Simulation summary

OH⁻ attack on a Si(OH)3-SnH3 cluster representing SiGeSn with Si–Sn bond rupture in aqueous medium, 3 extra explicit H2O, [etchant] = 1 M, associative pathway by ωB97M-V/C-PCM//B3LYP-D4 (remark: this method missed its lab check) => ΔG of the product complex vs. separated reactants (25 °C) -95.3 kJ mol⁻¹
aqueous-phase rupture of the Ge–N linkage in Ge(OH)3-NHGe(OH)3, a molecular model of surface-oxidised germanium nitride, by water alone, extra explicit H2O: 3, medium: pure water, mechanism: associative by PBE0-D3(BJ)/SMD//B3LYP-D4 (remark: this method missed its lab check) => ΔG of the product complex vs. separated reactants (25 °C) -13.5 kJ mol⁻¹
the aqueous cleavage of the Zn-O bond of Zn(OH)(H2O)2-OZn(OH)(H2O)2 (a cluster model of an oxide of In, Ga, Zn or Sn, such as IGZO or ITO) by two HF, 3 further explicit waters, etchant at 1 mol/L, its parts already together, a path on which the metal first binds the new group by ωB97M-V/SMD//B3LYP-D4 (remark: this method missed its lab check; includes the metal's uptake of water; the metal may hold too few waters; forms with a further bridge, which can be much lower, were left out) => ΔG of the product complex vs. separated reactants (25 °C) -59.2 kJ mol⁻¹
aqueous Sc-O scission with H2O2 as the etching species (no O-O cleavage, Sc(OH)2(H2O)-OSc(OH)2(H2O) cluster for Sc2O3), 3 extra explicit H2O, [etchant] = 1 M, incoming ligand coordinates to the metal first by r2SCAN-D4/SMD//B3LYP-D4 (remark: this method missed its lab check; includes the metal's uptake of water; the metal may hold too few waters; forms with a further bridge, which can be much lower, were left out) => ΔG of the product complex vs. separated reactants (25 °C) -63.5 kJ mol⁻¹
HF2⁻ attack on an In(OH)2(H2O)-NHIn(OH)2(H2O) cluster representing InN with In–N bond rupture in aqueous medium, 3 extra explicit H2O, [etchant] = 1 M, incoming ligand coordinates to the metal first by PBE0-D3(BJ)/SMD//B3LYP-D4 (remark: this method missed its lab check; includes the metal's uptake of water; the metal may hold too few waters; forms with a further bridge, which can be much lower, were left out) => ΔG of the product complex vs. separated reactants (25 °C) -42.9 kJ mol⁻¹
the aqueous cleavage of the Al-Sb bond of Al(OH)2(H2O)-SbH2 (a cluster model of AlSb) by HCl, 3 further explicit waters, etchant at 1 mol/L, its parts already together, a path on which the metal first binds the new group by ωB97M-V/C-PCM//B3LYP-D4 (remark: this method missed its lab check; includes the metal's uptake of water; the metal may hold too few waters) => ΔG of the product complex vs. separated reactants (25 °C) -89.1 kJ mol⁻¹
the aqueous cleavage of the Si-N bond of Si(NHSiH3)(OH)2-NHSiH3 (a cluster model of silicon nitride) by OH⁻, 3 further explicit waters, etchant at 1 mol/L, associative path by PBE0-D3(BJ)/SMD//B3LYP-D4 (remark: this method missed its lab check) => ΔG of the product complex vs. separated reactants (25 °C) -35.1 kJ mol⁻¹
the aqueous cleavage of the Si-O bond of SiF3-OSi(CH3)3 (a cluster model of a silylated oxide or low-k film) by OH⁻, 3 further explicit waters, etchant at 1 mol/L, associative path by r2SCAN-D4/SMD//B3LYP-D4 (remark: this method missed its lab check) => ΔG of the product complex vs. separated reactants (25 °C) -52.0 kJ mol⁻¹
breaking of the Si-N bond by H2F3⁻(aq) in SiN_x modeled as the cluster Si(NH2)2F-NHSiH3, 3 extra explicit H2O, [etchant] = 1 M, associative pathway by LC-ωPBE-D3(BJ)/SMD//B3LYP-D4 (remark: this method missed its lab check) => ΔG of the product complex vs. separated reactants (25 °C) -68.0 kJ mol⁻¹
HF2⁻ attack on a GeCl(OH)2-OGeH3 cluster representing GeO2 with Ge–O bond rupture in aqueous medium, 3 extra explicit H2O, [etchant] = 1 M, associative pathway by ωB97M-V/SMD//B3LYP-D4 (remark: this method missed its lab check) => ΔG of the product complex vs. separated reactants (25 °C) -11.1 kJ mol⁻¹
Si–Si scission by F⁻(aq) at SiHF-Si in a Si(100) cluster model (edge site, H-terminated Si10 cage), 3 extra explicit H2O, [etchant] = 1 M, associative pathway by ωB97M-V/SMD//B3LYP-D4 (remark: this method missed its lab check) => ΔG of the product complex vs. separated reactants (25 °C) -83.3 kJ mol⁻¹
the aqueous cleavage of the Si-Ge bond of SiH(GeH3)F-GeH3 (a cluster model of SiGe) by HF, 3 further explicit waters, etchant at 1 mol/L, associative path by PBE0-D3(BJ)/SMD//B3LYP-D4 (remark: this method missed its lab check) => ΔG of the product complex vs. separated reactants (25 °C) -44.2 kJ mol⁻¹